DFT results

Q: What does r²SCAN give for H_i defect in amorphous In-Ga oxide, cation ratio In:Ga = 3:1 (180-atom sample no. 8) (remark: a learned potential made the glass; not checked against measurements)?
A: The average relative energy across all O sites, with the most stable configuration found as zero, charge +1 is 1.05 eV and the root-mean-square deviation of the site energy from its mean over all O sites, q = +1 is 0.42 eV.

Q: What does r²SCAN give for low-density amorphous InGaZnO4 (5.24 g/cm³) with an O vacancy (168-atom sample no. 8) (remark: a learned potential made the glass; not checked against measurements)?
A: The ⟨E⟩ over all locally relaxed O sites minus E of the most stable configuration found, charge state +2 is 1.87 eV and the standard deviation of the site-resolved energy over all O sites for q = +2, each only locally relaxed is 0.75 eV.

Q: What does r²SCAN give for interstitial H in amorphous In-Ga-Zn oxide (In:Ga:Zn = 3:2:1) (174-atom sample no. 5) (remark: a learned potential made the glass; not checked against measurements)?
A: The average relative energy across all O sites, with the most stable configuration found as zero, charge +1 is 0.58 eV and the root-mean-square deviation of the site energy from its mean over all O sites, q = +1 is 0.34 eV.

Q: What does r²SCAN give for H_i in a-In-Ga-Zn-O (In:Ga:Zn = 1:4:1) (174-atom sample no. 5) (remark: a learned potential made the glass; not checked against measurements)?
A: The average relative energy across all O sites, with the most stable configuration found as zero, charge +1 is 1.09 eV and the root-mean-square deviation of the site energy from its mean over all O sites, q = +1 is 0.44 eV.

Q: What does r²SCAN give for an O vacancy in amorphous In-Ga-Zn oxide (In:Ga:Zn = 5:1:3) (168-atom sample no. 4) (remark: a learned potential made the glass; not checked against measurements)?
A: The ⟨E⟩ over all locally relaxed O sites minus E of the most stable configuration found, charge state +2 is 1.71 eV and the standard deviation of the site-resolved energy over all O sites for q = +2, each only locally relaxed is 0.74 eV.

Q: What does r²SCAN give for interstitial H in amorphous In-Ga-Zn oxide (In:Ga:Zn = 2:3:1) (174-atom sample no. 7) (remark: a learned potential made the glass; not checked against measurements)?
A: The average relative energy across all O sites, with the most stable configuration found as zero, charge +1 is 0.93 eV and the root-mean-square deviation of the site energy from its mean over all O sites, q = +1 is 0.37 eV.

Q: What does r²SCAN give for O vacancy in amorphous In–Ga–Zn–O with a cation ratio In:Ga:Zn of 1:1:2 (162-atom sample no. 7) (remark: a learned potential made the glass; not checked against measurements)?
A: The ⟨E⟩ over all locally relaxed O sites minus E of the most stable configuration found, charge state +2 is 1.84 eV and the standard deviation of the site-resolved energy over all O sites for q = +2, each only locally relaxed is 0.72 eV.

Task: estimate the r²SCAN result for V_O in a-In-Zn-O (In:Zn = 2:1) (168-atom sample no. 6) (remark: a learned potential made the glass; not checked against measurements).
Answer: ⟨E⟩ over all locally relaxed O sites minus E of the most stable configuration found, charge state +2 0.96 eV and standard deviation of the site-resolved energy over all O sites for q = +2, each only locally relaxed 0.52 eV

Q: What does r²SCAN give for H_i defect in amorphous In-Ga oxide, cation ratio In:Ga = 2:1 (180-atom sample no. 5) (remark: a learned potential made the glass; not checked against measurements)?
A: The average relative energy across all O sites, with the most stable configuration found as zero, charge +1 is 0.82 eV and the root-mean-square deviation of the site energy from its mean over all O sites, q = +1 is 0.41 eV.

Q: What does r²SCAN give for an O vacancy in amorphous Ga-Zn oxide (Ga:Zn = 5:1) (174-atom sample no. 8) (remark: a learned potential made the glass; not checked against measurements)?
A: The ⟨E⟩ over all locally relaxed O sites minus E of the most stable configuration found, charge state +2 is 2.15 eV and the standard deviation of the site-resolved energy over all O sites for q = +2, each only locally relaxed is 0.87 eV.

Q: What does r²SCAN give for O vacancy in amorphous In–Ga–Zn–O with a cation ratio In:Ga:Zn of 3:1:1 (168-atom sample no. 3) (remark: a learned potential made the glass; not checked against measurements)?
A: The ⟨E⟩ over all locally relaxed O sites minus E of the most stable configuration found, charge state +2 is 1.49 eV and the standard deviation of the site-resolved energy over all O sites for q = +2, each only locally relaxed is 0.64 eV.

Task: estimate the r²SCAN result for H_i defect in amorphous In-Zn oxide, cation ratio In:Zn = 1:3 (153-atom sample no. 4) (remark: a learned potential made the glass; not checked against measurements).
Answer: average relative energy across all O sites, with the most stable configuration found as zero, charge +1 0.56 eV and root-mean-square deviation of the site energy from its mean over all O sites, q = +1 0.31 eV

Task: estimate the r²SCAN result for H_i in a-In-Ga-Zn-O (In:Ga:Zn = 4:1:1) (174-atom sample no. 3) (remark: a learned potential made the glass; not checked against measurements).
Answer: average relative energy across all O sites, with the most stable configuration found as zero, charge +1 0.78 eV and root-mean-square deviation of the site energy from its mean over all O sites, q = +1 0.38 eV

Task: estimate the r²SCAN result for O vacancy in amorphous In–Ga–Zn–O with a cation ratio In:Ga:Zn of 2:1:3 (162-atom sample no. 2) (remark: a learned potential made the glass; not checked against measurements).
Answer: ⟨E⟩ over all locally relaxed O sites minus E of the most stable configuration found, charge state +2 1.56 eV and standard deviation of the site-resolved energy over all O sites for q = +2, each only locally relaxed 0.73 eV

Task: estimate the r²SCAN result for V_O in a-In-Zn-O (In:Zn = 1:5) (150-atom sample no. 2) (remark: a learned potential made the glass; not checked against measurements).
Answer: ⟨E⟩ over all locally relaxed O sites minus E of the most stable configuration found, charge state +2 2.07 eV and standard deviation of the site-resolved energy over all O sites for q = +2, each only locally relaxed 0.76 eV

Task: estimate the r²SCAN result for oxygen vacancy (V_O) in a-Ga2O3 (180-atom sample no. 6) (remark: a learned potential made the glass; not checked against measurements).
Answer: ⟨E⟩ over all locally relaxed O sites minus E of the most stable configuration found, charge state +2 1.95 eV and standard deviation of the site-resolved energy over all O sites for q = +2, each only locally relaxed 0.92 eV